HSE06, with a core hole gives tetragonal Na4Au3Al in No. 140 (element: Al) a spread of Al 2p3/2 binding energies across sites (HSE06) of 0.00 eV.